Simulation summary

a free-standing (010) film of 6 cation layers cut from monoclinic (P21/c) HfO2, with 2 NH3 taken up on each face per 26 Å² cell by r²SCAN+rVV10 (remark: not checked against measurements) → surface stress f along the 5.09 Å cell axis (f > 0 for tension) -1.31 N/m, transverse surface stress (90° to the 5.09 Å cell axis, tensile > 0) 0.04 N/m, absolute shear surface stress along the 5.09 Å lattice vector 0.12 N/m